{"formula": "Dy2Ca3O6", "sg": "C2/m", "xc": "HSE06", "remark": "4f levels left out", "theoretical energy gap [eV]": 5.47}
{"formula": "Hf2BO", "sg": "Fd-3m", "xc": "r2SCAN", "density [g/cm^3]": 12.31, "cohesive energy [eV atom⁻¹]": 7.15, "electronic density of states at the Fermi level N(EF) [per eV per atom]": 0.283}
{"formula": "BeHgO2", "sg": "P1", "xc": "r2SCAN+rVV10", "net spin moment [μ_B/atom]": 0.00}
{"formula": "Li13W15N28", "sg": "R3", "case": "neutral N vacancy", "xc": "r2SCAN", "M_tot(with vacancy) − M_tot(pristine) [Bohr magnetons]": 0.00}